According to DFT (r2SCAN), PbSnCs2I6 (space group Pmn21, no. 31) (remark: doubtful: it includes the strain energy of another functional's geometry) has an energy of mixing from CsPbI3 and CsSnI3 in the Pnma structure of 0.078 meV/atom.